Computed values

At the PBEsol0 level, the neutral V$_{\mathrm{Bi}}$ defect in cubic trilithium bismuthide (32-atom cell) shows a net spin magnetization integrated over the cell of 1 μ_B and a maximum spin magnetic moment on a single atom of 0.019 μ_B.